Calculated properties

Formula & Space group & Case & Theory & Remark & Result \\
\hline
neutral Mo atom interacting with a neutral Os atom in vacuum & - & lowest electronic state found, classical scattering by the repulsive part of the potential, by centre-of-mass energy & scalar-relativistic PBE0 & not checked against measurements & transport cross-section σ$_{tr}$ at E = 100 eV 4.73 Å²; transport cross-section σ$_{tr}$ at E = 300 eV 3.24 Å²; transport cross-section σ$_{tr}$ at E = 1000 eV 1.95 Å²; transport cross-section σ$_{tr}$ at E = 3000 eV 1.09 Å² \\
bare Mo(110) & - & O atom (bonded to C; one of 3 alike) of intact adsorbed Mo(CO)6, coverage 0.89 per nm² & r2SCAN ΔSCF on r2SCAN+rVV10 geometries & not checked against measurements; partly dissociated, with a bond stretched by over 18%; a charge-transfer final state, so the main line may lie higher & shift in oxygen 1s binding energy, referred to the vacuum level by adding the adsorbate-free surface's work function, from that of oxygen bonded to carbon in molybdenum hexacarbonyl vapor -2.51 eV; final-state (screening) part of the O 1s shift (relative to O bonded to C in gaseous hexacarbonylmolybdenum, after adding the adsorbate-free surface's work function) -2.16 eV \\
amorphous In-Zn-O with In:Zn = 1:1 & - & In atom (bonded to 5 O; to 6 O without the defect; 2.23 Å from the defect) at an O vacancy holding one H (charge +1; as H on metal; the missing O was bonded to 4 In; nearest metals In at 2.1 Å, In at 2.2 Å, In at 2.2 Å, In at 2.4 Å and Zn at 3.5 Å) & r2SCAN & not checked against measurements; a learned potential made the glass; without the cell's charged background, about 0.2 eV higher per unit of positive charge; with the core hole its sign may differ & In 1s BE shift (initial state only) vs. mean In BE of the defect-free film 0.47 eV; In 1s binding energy shift without final-state effects, relative to the same atom in the absence of the defect 0.27 eV \\
H$_2$(ads) → 2 H(ads) on Rh(111) with 7.9 preadsorbed H atoms per nm² & - & 1.01 nm² cell & rev-vdW-DF2 & this method missed its lab check on clean surfaces' barriers & E$_a$ from the adsorbed reactant 0.02 eV; reverse activation barrier from the separately adsorbed products 0.56 eV; transition-state energy relative to the gas-phase reactant -0.38 eV; ΔE$_{TS}$ relative to the clean surface (gas-phase reference for both) 0.07 eV \\
CH$_2$C(CH$_2$)CO(a) → CH$_2$CCH$_2$(a) + CO(a) on the ruthenium (0001) surface & - & - & r2SCAN+rVV10//rev-vdW-DF2 & the same calculation in rev-vdW-DF2 missed its lab check & E$_a$ from the adsorbed reactant 0.48 eV \\
SiH$_3$CH$_2$CHCH$_2$* dissociation into CH$_2$CHCH$_2$* and SiH$_3$* on the Ni/Si-terminated NiSi(111) surface & - & - & rev-vdW-DF2 & a much lower path may exist & transition-state C–Si bond length for the bond being broken 2.21 Å; ν‡ (magnitude of the imaginary frequency, fixed slab) 295 cm-1; net QTAIM charge on the adsorbate in the transition state -0.26 e; change in forward activation energy on including zero-point energy -0.06 eV \\
amorphous In-Ga-O with In:Ga = 3:1 & - & O atom (bonded to 3 In and 1 Ga; 3.58 Å from the defect) at an O vacancy holding two H (charge +2; as one H on metal and a hydroxyl; the missing O was bonded to 1 In and 2 Ga; nearest metals Ga at 1.7 Å, Ga at 2.2 Å, In at 2.4 Å, In at 3.2 Å and Ga at 3.4 Å) & LAK on r2SCAN geometries & such values missed their lab check; a learned potential made the glass; includes a lasting rearrangement of the glass & nuclear quadrupole coupling constant C_Q of ¹⁷O 4.59 MHz \\
Tl-doped β-Ga$_2$O$_3$ (C2/m, 4.17% of Ga sites substituted, 1.6×10²¹ cm⁻³) & - & periodic array of neutral dopants, site beside 6 O, at the undoped r2SCAN lattice, site symmetry m, no spin-orbit coupling & r2SCAN & not checked against measurements & scattering potential of the dopant for conduction electrons (product of cell volume and r.m.s. matrix element, wave vector change 0.67 Å⁻¹, 1.21 eV from the band edge) 120 eV Å³ \\
amorphous oxide with a metal composition of In:Ga:Zn = 2:1:3 & - & O atom (bonded to 3 In and 1 Zn; 3.12 Å from the defect) at an O vacancy holding one H (charge -1; as H on metal; the missing O was bonded to 1 In and 2 Zn; nearest metals Zn at 1.9 Å, Zn at 2.2 Å, In at 2.4 Å, In at 2.8 Å and Zn at 3.1 Å) & HSE06 on r2SCAN geometries & such values missed their lab check; a learned potential made the glass; it may ionize in a larger cell; metals trap two of the electrons, and in HSE06 such forms are almost never as stable as charge +1 & nuclear quadrupole coupling constant C_Q of ¹⁷O 2.77 MHz \\
Si(111), with one H on each top Si atom & - & etch step (*Si)3Si• + SF4(g) → (*Si)3SiF + SF3(g) (the dangling bond taking F from SF4), 1.15 nm² cell & HSE06-D3(BJ)//r2SCAN+rVV10 with a CCSD(T) cluster correction & this method missed its lab check on barriers; semilocal DFT tends to lower or remove radicals' barriers & forward barrier from the adsorbed state 0.59 eV; ΔE‡ measured from the separated reactants 0.36 eV; maximum energy increase from any state to any later state along the reaction path, counting desorption 0.59 eV \\
the gas-phase reaction Sc(acac)3 → Sc(acac)2 + acac & - & acac: acetylacetonate & ωB97M(2)//PBE0-D3(BJ) & not checked against measurements & Δ$_r$H(298 K) 496.2 kJ mol⁻¹ \\
GaAs & - & Pt$_\text{Ga}$, charge -1, no free-carrier scattering, 1e20 defects/cm³ & r2SCAN + T-matrix and Boltzmann transport & this method missed its lab check on dopants that give free carriers; the defect's scattering is probably a little low; rough, as its electronic state depends on the k-points; sensitive to a small gap between the defect's levels & average phonon-defect relaxation rate 1/τ at 0.5 THz, force-constant change only 0.090 ns⁻¹; average phonon-defect relaxation rate 1/τ at 1 THz, force-constant change only 2.3 ns⁻¹; average phonon-defect relaxation rate 1/τ at 1.5 THz, force-constant change only 38 ns⁻¹; average phonon-defect relaxation rate 1/τ at 2 THz, force-constant change only 84 ns⁻¹; average phonon-defect relaxation rate 1/τ at 3 THz, force-constant change only 55 ns⁻¹; average phonon-defect relaxation rate 1/τ at 4 THz, force-constant change only 11 ns⁻¹ \\
the aqueous cleavage of the Si-N bond of Si(NH2)3-NHSi(NH2)3 (a cluster model of silicon nitride) by OH⁻ & - & 3 further explicit waters, etchant at 1 mol/L, associative path & PBE0-D3(BJ)/SMD//B3LYP-D4 & this method missed its lab check & ΔG$_{RC}$ relative to isolated reactants (T = 25 °C) 19.5 kJ mol⁻¹; Gibbs free energy of the first transition state (Si-O bond formation) relative to the separated reactants at 25 °C 71.7 kJ mol⁻¹; relative free energy ΔG of the adduct IM1 at 25 °C (separated reactants taken as zero) 42.5 kJ mol⁻¹; ΔG(separated reactants → adduct Int2) at 25 °C 19.8 kJ mol⁻¹; ΔG(TS3, H transfer) vs. separated reactants at 25 °C 55.0 kJ mol⁻¹; Gibbs free energy of the third intermediate (adduct) relative to the separated reactants at 25 °C 58.2 kJ mol⁻¹ \\
low-density amorphous InGaZnO$_4$ (5.24 g/cm³) & - & O atom (bonded to 3 In and 1 Ga; 3.04 Å from the defect) (the lower in shift of 2 such) at an O vacancy holding one H (charge +1; as H on metal; the missing O was bonded to 2 Ga and 1 Zn; nearest metals Ga at 1.8 Å, Ga at 2.1 Å, Zn at 2.7 Å, In at 3.6 Å and In at 3.9 Å) & r2SCAN & not checked against measurements; a learned potential made the glass; without the cell's charged background, about 0.2 eV higher per unit of positive charge; with the core hole its sign may differ & O 1s BE shift (initial state only) vs. mean O BE of the defect-free film 0.23 eV; O 1s binding energy shift without final-state effects, relative to the same atom in the absence of the defect 0.26 eV \\
antipolar Pbca phase of Hf$_{0.5}$Zr$_{0.5}$O$_2$ & - & clamped to the polar phase's (001) plane at +3% biaxial strain, in its own lowest orientation, one quasi-random Hf16Zr16O64 cell & HSE06 on r2SCAN+rVV10 geometries & not checked against measurements & calculated VBM–CBM gap 5.46 eV \\
H$_2$S on GaN(0001) covered by Cl at three-quarters of a monolayer, counted per top Ga atom & - & coverage 0.95 per nm², intact & r2SCAN+rVV10 & the slab has an unscreened polarization field; a bond of the surface opens & shortest adsorbate–surface S–Ga distance 2.37 Å; shortest hydrogen bond donated by the adsorbate's S-H group, H···Cl distance 2.06 Å; largest S-H bond length change upon adsorption 0.031 Å \\
the reaction TiI4(g) + 4/3 Si3H8(g) → TiSi2(s) + 2 SiI2(g) + 16/3 H2(g) & - & - & rev-vdW-DF2 & this method missed its lab check, putting depositions too far uphill & ΔE$_{rxn}$ (electronic) 2.02 eV; thermodynamic driving force as ΔG of reaction at 200 °C, each gas at 1 bar -0.93 eV; thermodynamic driving force as ΔG of reaction at 300 °C, each gas at 1 bar -1.48 eV; thermodynamic driving force as ΔG of reaction at 400 °C, each gas at 1 bar -2.03 eV \\
amorphous Si$_2$N$_2$O surface terminated with 1.7 NH$_2$, 3.4 OH and 3.4 NH groups per nm² & - & reaction N-H* + SiH3Cl → N-SiH3* + HCl, 1.18 nm² cell & optB88-vdW//r2SCAN+rVV10 & not checked against measurements; its edge-sharing tetrahedra may be unusually reactive; one patch of a glass that a learned potential made; the slab has a lower form & energy of the separated products relative to the separated reactants 0.34 eV \\
bixbyite In2O3 & Ia-3 & Cu on In's site, S6-symmetric In site, charge +2 & r2SCAN & sensitive to a small gap between the defect's levels & radial force constant k$_r$ between Cu and each of its 6 nearest O neighbours 4.3 eV/Å² \\
reaction Ni(Me-amd)2(g) → Ni(s) + HMe-amd(g) + CH3NC(CH3)NCH2(g) & - & HMe-amd: N,N'-dimethylacetamidine, Me-amd: N,N'-dimethylacetamidinate & CCSD(T) with measured sublimation enthalpies & - & reaction enthalpy ΔH at T = 298 K 0.50 eV \\
gas-phase DEA pathway of Hf(NCO)$_4$ with Hf(NCO)$_3$⁻ as the ionic fragment and NCO as the neutral fragment & - & - & r2SCAN-D4//ωB97X-D3(BJ) & not checked against measurements & reaction threshold energy from thermochemistry at 0 K 4.25 eV \\
self-diffusion along the symmetrical Σ9 (221)[1-10] tilt boundary in face-centered cubic copper & - & - & PBEsol & the same calculation in r2SCAN missed its lab check & E$_m$ of the Cu vacancy along [1-10] 0.26 eV; E$_m$ of the Cu vacancy along [11-4] 0.26 eV; E$_m$(Cu_i) along [1-10], self-interstitial 0.21 eV; E$_m$(Cu_i) along [11-4], self-interstitial 0.38 eV \\
Al$_3$Nb & No. 139 & migration of a lattice Nb atom into a neighboring V_Nb site, 3.83 Å jump with fractional vector -1, 0, 0, D022 structure & RPBE + a wind-force scattering model & the same calculation in r2SCAN missed its lab check; the scattering model may not suit this case; may be far off, as the crystal has few carriers; another atom leaves its site on the way; its sign is often wrong in transition metals & wind effective charge–resistivity product K for current along the hop direction (negative if the atom is pushed with the electrons) -277 μΩ-cm \\
surface Si vacancy on Si-terminated VSi$_2$(10-12) (C40 structure) & - & ideal cut, lowest-energy termination & RPBE & not checked against measurements; uses lower magnetic states in which it wasn't relaxed; this ideal face wouldn't be stable in equilibrium & ΔE$_f$^eff vs. stoichiometric bulk at 300 °C 0.67 eV \\